Computed values

DFT (r2SCAN) predicts that Ce₂RuZn₄ in P4/nmm has a mean Bader atomic volume of cerium of 20.9 Å^3, a mean Bader atomic volume of ruthenium of 20.7 Å^3 and a mean Bader atomic volume of zinc of 17.3 Å^3.

DFT (r2SCAN) gives EuV2PoO8 in I-4m2 a mean Bader atomic volume of europium of 15.4 Å^3, a mean Bader atomic volume of vanadium of 7.7 Å^3, a mean Bader atomic volume of polonium of 14.7 Å^3 and a mean Bader atomic volume of oxygen of 15.2 Å^3.

DFT (r2SCAN) predicts that In₅Ga₆ in C2/m has a mean Bader atomic volume of indium of 24.1 Å^3 and a mean Bader atomic volume of gallium of 20.5 Å^3.

r²SCAN+rVV10 predicts that TlBrCl₄ in C2/c has a mean Bader atomic volume of thallium of 17.8 Å^3, a mean Bader atomic volume of bromine of 33.6 Å^3 and a mean Bader atomic volume of chlorine of 30.6 Å^3.

DFT (r2SCAN) predicts that Ba6Rh2Ag in P-31m has a mean Bader atomic volume of barium of 42.9 Å^3, a mean Bader atomic volume of rhodium of 43.5 Å^3 and a mean Bader atomic volume of silver of 56.6 Å^3.

r²SCAN+U predicts that Bi₂CoO₆ in P4₂/mnm has a mean Bader atomic volume of bismuth of 13.0 Å^3, a mean Bader atomic volume of cobalt of 8.9 Å^3 and a mean Bader atomic volume of oxygen of 13.3 Å^3.

r²SCAN+rVV10 predicts that C₁₂H₁₃N₅O₅ in P2₁ has a mean Bader atomic volume of carbon of 8.3 Å^3, a mean Bader atomic volume of hydrogen of 3.6 Å^3, a mean Bader atomic volume of oxygen of 16.7 Å^3 and a mean Bader atomic volume of nitrogen of 15.1 Å^3.

r²SCAN+rVV10 gives LaYAs2 in R-3m a mean Bader atomic volume of lanthanum of 22.4 Å^3, a mean Bader atomic volume of yttrium of 16.0 Å^3 and a mean Bader atomic volume of arsenic of 34.6 Å^3.

DFT (r2SCAN) predicts that HfVRhAl in F4̄3m has a mean Bader atomic volume of hafnium of 13.8 Å^3, a mean Bader atomic volume of vanadium of 13.5 Å^3, a mean Bader atomic volume of rhodium of 25.1 Å^3 and a mean Bader atomic volume of aluminum of 10.9 Å^3.

DFT (r2SCAN) predicts that Co4RuAl5 in P4/mmm has a mean Bader atomic volume of cobalt of 17.8 Å^3, a mean Bader atomic volume of ruthenium of 21.4 Å^3 and a mean Bader atomic volume of aluminum of 5.1 Å^3.

DFT (r2SCAN) predicts that Mg₅Ag in P6̄2m has a mean Bader atomic volume of magnesium of 10.1 Å^3 and a mean Bader atomic volume of silver of 51.2 Å^3.

DFT (r2SCAN) gives Mn₃Pt₅ in Cmmm a mean Bader atomic volume of manganese of 10.0 Å^3 and a mean Bader atomic volume of platinum of 17.7 Å^3.

DFT (r2SCAN) gives Rb₆U₂Mo₄O₂₁ in P1̄ a mean Bader atomic volume of rubidium of 26.3 Å^3, a mean Bader atomic volume of uranium of 14.3 Å^3, a mean Bader atomic volume of molybdenum of 11.1 Å^3 and a mean Bader atomic volume of oxygen of 17.4 Å^3.

DFT (r2SCAN) gives Sr₃Ag₂Sn in Cmmm a mean Bader atomic volume of strontium of 21.3 Å^3, a mean Bader atomic volume of silver of 37.7 Å^3 and a mean Bader atomic volume of tin of 45.8 Å^3.

DFT (r2SCAN) gives CaMgIr in P6̄2m a mean Bader atomic volume of calcium of 13.6 Å^3, a mean Bader atomic volume of magnesium of 7.0 Å^3 and a mean Bader atomic volume of iridium of 41.2 Å^3.

DFT (r2SCAN) gives LaMo₂B₆ in Immm a mean Bader atomic volume of lanthanum of 18.4 Å^3, a mean Bader atomic volume of molybdenum of 12.4 Å^3 and a mean Bader atomic volume of boron of 8.9 Å^3.